DFT results

A neutral B interstitial in trigonal Sc3Ir3BGe2 (P31m) (27 atoms/cell) was studied in DFT (PBEsol), where its density of states within about 0.4 eV of the Fermi level equals 0.301 states/eV per atom.
Within HLE17, a neutral Ge vacancy defect (site 1 of 2) in orthorhombic Ba2CuGe3 (Fmmm) (24 atoms/cell) is found to have a density of states within about 0.4 eV of the Fermi level of 0.377 states/eV per atom.
An Ag substitutional on Ta in trigonal TaSi2 (tantalum disilicide) (P3112) (1 out of 9) was studied in r2SCAN meta-GGA, where its density of states within about 0.4 eV of the Fermi level equals 0.290 states/eV per atom.
Within optB88-vdW, monoclinic MnAuSe4 (P2/m) is found to have a density of states within about 0.4 eV of the Fermi level of 0.402 states/eV per atom, a spin polarisation near the Fermi level of -54.22 % and a largest spin moment on one atom of 2.145 μB.
Ti10CuSb5 (C2) was studied in HSE06 hybrid DFT, where its density of states within about 0.4 eV of the Fermi level equals 0.531 states/eV per atom.
Within rVV10, an Al substitutional on S (3-fold site) in monoclinic Sb2AsS2 (C2/m) (8.33% Al-doped) is found to have a density of states within about 0.4 eV of the Fermi level of 0.198 states/eV per atom.
monoclinic Hf5TiSi6 (C2) was studied in DFT (PBEsol), where its density of states within about 0.4 eV of the Fermi level equals 0.331 states/eV per atom, its shear modulus (Hill average) equals 99.70 GPa, its Young's modulus (Hill average) equals 247.5 GPa, its highest zone-centre vibration of the computed cell equals 448.6 cm⁻¹, its energy of mixing from TiSi and HfSi in the Cmcm structure equals 12.30 meV/atom and its Poisson's ratio (Hill average) equals 0.241.
A neutral B interstitial in trigonal Ca2LaSe3 (P-3m1) (24 atoms/cell) was studied in DFT (PBEsol), where its density of states within about 0.4 eV of the Fermi level equals 0.225 states/eV per atom.
Within TM, monoclinic Ir2AuZn3 (P2/m) is found to have a density of states within about 0.4 eV of the Fermi level of 0.229 states/eV per atom.
A neutral Pt-on-Si antisite defect (site 1 of 3) in tetragonal La2Pt3AuSi4 (P-4m2) (30 atoms/cell) was studied in HSE06 hybrid DFT, where its density of states within about 0.4 eV of the Fermi level equals 0.390 states/eV per atom.
Within DFT (PBEsol), Mg substituting for Al in NiAl2O4 (Fd-3m) (1 in 8) is found to have a density of states within about 0.4 eV of the Fermi level of 0.365 states/eV per atom, a spin polarisation near the Fermi level of -99.70 %, a net spin moment of the cell of 9 μB and a largest spin moment on one atom of 1.624 μB.
Within TASK, monoclinic Zr2TiC2 (C2/m) is found to have a density of states within about 0.4 eV of the Fermi level of 0.385 states/eV per atom.
A F substitutional on B in monoclinic WB (tungsten monoboride) (C2/c) (1 out of 14) was studied in DFT (PBEsol), where its density of states within about 0.4 eV of the Fermi level equals 0.390 states/eV per atom.
Pd substituting for Ru (14-fold site) in Ru2PtNiAl4 (P4mm) (1 in 8) was studied in r2SCAN meta-GGA (remark: doubtful), where its density of states within about 0.4 eV of the Fermi level equals 0.342 states/eV per atom.
Within DFT (PBEsol), Sb substituting for Te in PtTe2 (P-3m1) (1 in 18) is found to have a density of states within about 0.4 eV of the Fermi level of 0.376 states/eV per atom.
Within mBEEF, hexagonal Hf6RuGa2 (P-62m) is found to have a density of states within about 0.4 eV of the Fermi level of 0.955 states/eV per atom.
Within rev-vdW-DF2, Mo substituting for Ta in Zr2TaWC4 (P2/m) (1 in 4) is found to have a density of states within about 0.4 eV of the Fermi level of 0.310 states/eV per atom.
orthorhombic Ca2In3 (Fdd2) was studied in DFT (PBEsol), where its density of states within about 0.4 eV of the Fermi level equals 0.490 states/eV per atom.
Within BLYP, monoclinic ordered Hf0.25Zr0.25Ti0.5NiSi (Cm) is found to have a density of states within about 0.4 eV of the Fermi level of 0.672 states/eV per atom.
Within HSE06 hybrid DFT, Zr2CrZn (P4/mmm) is found to have a density of states within about 0.4 eV of the Fermi level of 0.771 states/eV per atom.
A neutral K vacancy defect (10-fold site) in tetragonal K4W2OCl10 (I4/mmm) (34 atoms/cell) was studied in r2SCAN meta-GGA, where its density of states within about 0.4 eV of the Fermi level equals 0.627 states/eV per atom.
A vanadium substitutional on Ti in orthorhombic HfTi2B4 (Immm) (1 out of 10) was studied in MS0, where its density of states within about 0.4 eV of the Fermi level equals 0.297 states/eV per atom.
Within r2SCAN meta-GGA, hexagonal TiIrCo (P63/mmc) is found to have a density of states within about 0.4 eV of the Fermi level of 0.678 states/eV per atom.
Within r2SCAN+SOC, CaMg6La (P-6m2) is found to have a density of states within about 0.4 eV of the Fermi level of 0.698 states/eV per atom.
A Zr substitutional on Ca in orthorhombic Ca2MnNi3As4 (C222) (1 out of 6) was studied in DFT (PBEsol), where its density of states within about 0.4 eV of the Fermi level equals 0.511 states/eV per atom, its spin polarisation near the Fermi level equals -5.38 %, its net spin moment of the cell equals 9.644 μB and its largest spin moment on one atom equals 3.170 μB.
Within DFT (PBEsol), a neutral P vacancy in CaMnNiP2 (I-4m2) (25-atom cell) is found to have a density of states within about 0.4 eV of the Fermi level of 0.614 states/eV per atom, a spin polarisation near the Fermi level of -0.97 %, a net spin moment of the cell of 5.128 μB and a largest spin moment on one atom of 2.685 μB.
Within mBEEF, monoclinic ZrSi2 (zirconium disilicide) (P21/m) is found to have a density of states within about 0.4 eV of the Fermi level of 0.259 states/eV per atom.
B substituting for C in Zr4C2O (P-1) (1 in 10) was studied in HSE06 hybrid DFT, where its density of states within about 0.4 eV of the Fermi level equals 0.236 states/eV per atom.
triclinic Cu4NiSi2S7 (P1) was studied in HSE06 hybrid DFT, where its density of states within about 0.4 eV of the Fermi level equals 0.008 states/eV per atom and its largest spin moment on one atom equals 1.456 μB.
Within DFT-LDA, a Se substitutional on Br in monoclinic ScIBr (P21/m) (1 out of 8) is found to have a density of states within about 0.4 eV of the Fermi level of 0.709 states/eV per atom.
Ti3Mo3Al2 (R32) was studied in vdW-DF3-opt2, where its density of states within about 0.4 eV of the Fermi level equals 1.107 states/eV per atom.
A neutral Pt-on-Sn antisite defect in monoclinic Pt4Sn (C2/c) (30 atoms/cell) was studied in r2SCAN+SOC, where its density of states within about 0.4 eV of the Fermi level equals 0.697 states/eV per atom.